Computed values

| Compound | Space group | Case | Theory | Result |
|---|---|---|---|---|
| spinel ZnGa2O4 | Fd-3m | face: (1 1 1) | DFT (r2SCAN) | E_surf of the energetically most favourable (111) termination 1.83 J/m2 |
| Cu7 Zn16 Zr6 | Fm-3m, No. 225 | face: (1 1 1) | DFT (r2SCAN) | E_surf of the energetically most favourable (111) termination 1.41 J/m2; work function Φ of the (111) surface (lowest-energy termination) 4.26 eV |
| Sc6Al2O | Fm-3m | face: (1 1 1) | DFT (r2SCAN) | E_surf of the energetically most favourable (111) termination 1.23 J/m2; work function Φ of the (111) surface (lowest-energy termination) 3.80 eV |
| BaPo | Fm-3m | - | r2SCAN+rVV10 | E_surf of the energetically most favourable (111) termination 0.798 J/m2 |
| Zr3Ga | Pm-3m | face: (1 1 1) | DFT (r2SCAN) | E_surf of the energetically most favourable (111) termination 1.76 J/m2; work function Φ of the (111) surface (lowest-energy termination) 4.06 eV |
| pyrochlore Y2Mn2O7 | - | face: (1 1 1) | r2SCAN+rVV10 | E_surf of the energetically most favourable (111) termination 1.64 J/m2; work function Φ of the (111) surface (lowest-energy termination) 4.35 eV |
| Sc6Ga2O | Fm-3m | face: (1 1 1) | DFT (r2SCAN) | E_surf of the energetically most favourable (111) termination 1.18 J/m2; work function Φ of the (111) surface (lowest-energy termination) 3.81 eV |
| Gd2Zr2O7 | Fd-3m | face: (1 1 1) | DFT (r2SCAN) | E_surf of the energetically most favourable (111) termination 1.07 J/m2 |
| S1 Sb1 Y2 | Pnma, No. 62 | face: (1 1 1) | DFT (r2SCAN) | E_surf of the energetically most favourable (111) termination 0.88 J/m2; work function Φ of the (111) surface (lowest-energy termination) 3.79 eV |